First-principles data

Calculations on Sr3PbBa2B2N6 in I4mm with PET-MAD-S 1.6 (machine-learned potential) yield an ω_max(Γ) of the simulation cell of 1640 cm^-1 and an energy relative to the composition-weighted average of Sr2BaBN3 and Pb2BaBN3 in their P4/mmm forms of -26.72 meV atom⁻¹.
With DFT-r2SCAN, we obtain for Lu_{La} (12-fold site) in La3PdCu3 in C2 (substituted fraction x = 1/15) a lattice constant a of 5.839 Å, a unit-cell parameter b of 19.45 Å, a lattice parameter c of 3.887 Å, a ⟨dNN⟩ (dopant site, 12-fold coordination) of 3.147 Å and a per-atom volume change ΔV/V0 of -1.295 %.
Calculations on SrBeSbH(11-20) in P3m1 (8.4-Å-thick slab) with DFT (LDA) yield a VBM depth below vacuum of 4.53 eV.
With vdW-DF-cx, we obtain for RhNbO4 in P2/c (remark: doubtful: it includes the strain energy of another functional's geometry) an enthalpy of formation of -1.99 eV per atom.
With DFT-r2SCAN, we obtain for Zn_{Bi} in Rb2LaBiSe4 in P2/m (substituted fraction x = 1/4) a M_tot per cell of 1 Bohr magnetons and a maximum site-projected spin moment of 0.376 Bohr magnetons.
With DFT-PBEsol, we obtain for Ti2PdN in R-3m (remark: doubtful: the average over energy may be far from the value at the Fermi level itself, and can even change the other way) a N(E) within ~0.4 eV of EF of 0.654 states/eV per atom.
Calculations on SrRh4Si3 in P4/mmm with DFT-r2SCAN yield a N(E) within ~0.4 eV of EF of 0.351 states/eV per atom.
Calculations on YCo4Sn6(001) in I-42m (4.6-Å-thick slab) with DFT (LDA) yield an electron work function of 4.78 eV.
Calculations on a (111) slab of Ti3Te (approximately 7 Å thick, with Hf on the outermost Ti sites) with MS1 yield a N(E) within ~0.2 eV of EF of 0.862 states/eV per atom.
With DFT-HSE06, we obtain for YbNiAl(10-10) in P-62m (11.4-Å-thick slab) an electron work function of 2.65 eV.
Calculations on V_{Si}⁰ in MnAlSi in Pnma (pure-element reservoirs, 24-atom supercell) with DFT-r2SCAN yield a formation energy E_f of 2.95 eV.
With PBEsol+SOC, we obtain for Ge substituting for Al in HAlSO5 in C2/c (1 in 4) a M_tot per cell of 1 Bohr magnetons, a maximum site-projected spin moment of 0.377 Bohr magnetons and a maximum on-site orbital magnetic moment (absolute value) of 0.000 Bohr magnetons.
Calculations on Sn_{Sb} in Al4As3Sb in I212121 (substituted fraction x = 1/4) with HSEsol yield a calculated width of the largest electronic gap close to EF of 0.872 eV, a calculated HOMO-LUMO energy gap ΔEHL of 0.000 eV and a maximum site-projected spin moment of 0.200 Bohr magnetons.
Calculations on Na_{Sr} in Sr2Ir3Rh in R-3m (substituted fraction x = 1/8) with DFT-HSE06 yield a N(E) within ~0.4 eV of EF of 0.477 states/eV per atom.
With r2SCAN+rVV10, we obtain for Co substituting for Si (site 3 of 3) in Si4GeSn3 in Pmm2 (1 in 16) a N(E) within ~0.4 eV of EF of 0.156 states/eV per atom.
With DFT (LDA), we obtain for a neutral Ge vacancy (next to 5 Ge, 1 Nb and 4 Ti) in Ti3NbGe8 in C222 (24-atom cell, from the pure elements) (remark: doubtful: it includes the strain energy of another functional's geometry) a formation energy E_f of 2.09 eV.
With DFT-PBEsol, we obtain for Ti5Cu in Cmmm a wavenumber of the lowest-lying optical phonon at the Brillouin zone centre (negative if imaginary) of 119.5 cm^-1.
Calculations on a (100) film of Sc2ZrIn (about 13 Å thick ({110} on the underlying tetragonal axes), with Ti for the outermost Sc) with DFT-PBEsol yield a N(E) within ~0.2 eV of EF of 1.397 states/eV per atom.
Calculations on MgPd6Ag5(010) in Cmmm (6.0-Å-thick slab) with DFT-PBEsol yield an electron work function of 4.90 eV.
Calculations on Sb_{Ge} (site 3 of 3) in LiCo6Ge6 in P-31m (substituted fraction x = 1/18) with DFT-PBEsol yield a N(E) within ~0.4 eV of EF of 0.723 states/eV per atom.
Calculations on TiSe(11-20) in P-6m2 (11.8-Å-thick slab) with DFT-PBEsol yield a surface energy of 1.52 J m-2.
With DFT-HSE06, we obtain for the (010) surface of SrMg5In6 in Cmmm (14.2 Å film) (remark: doubtful) a N(E) within ~0.2 eV of EF of 0.397 states/eV per atom.
Calculations on the (100) surface of BaBi5 in Immm (5.1 Å film) with DFT-PBEsol (remark: doubtful) yield an electron work function of 3.62 eV.
Calculations on NaNiO6I(11-20) in P312 (7.4-Å-thick slab) with DFT-PBEsol yield a VBM depth below vacuum of 6.63 eV.
With DFT-PBEsol, we obtain for Co11Pb5 in Pm-3m a magnetization M of 0.90 μB per atom.
Calculations on Bi_{Ge} (4-fold site) in Y2Pd4GaGe3 in C222 (substituted fraction x = 1/9) with DFT-PBEsol yield a ΔE_sub of 1.15 eV.
With TASK, we obtain for YIrSi(010) in Pnma (8.4-Å-thick slab) a calculated bandgap of 0.00 eV. When bulk YIrSi (Pnma) is measured, the band gap is 0 eV (a metal, no gap).
Calculations on V_{As}⁰ (site 2 of 2) in Al3N2As in P3m1 (periodic cell with 48 atoms) with DFT-HSE06 yield a N(E) within ~0.4 eV of EF of 0.065 states/eV per atom.
With r2SCAN+rVV10, we obtain for Ru2Al3 in I4/mmm a N(E) within ~0.4 eV of EF of 0.295 states/eV per atom.
Calculations on Au3Ag2(110) in P4/m (4.5-Å-thick slab) with DFT-PBEsol yield a calculated bandgap of 0.00 eV.
Calculations on Hf5VRu4(110) in P4/mmm (4.5-Å-thick slab) with DFT-r2SCAN (remark: not the ground state; doubtful) yield a ⟨dNN⟩ of 2.609 Å, a distance between the top and bottom atomic planes of the slab of 2.280 Å and a smallest interatomic separation of 2.585 Å.
Calculations on Y4N2STe2 in C2/m with GLLB-SC yield a hole eff. mass (directional harmonic avg.) of 0.425 m₀.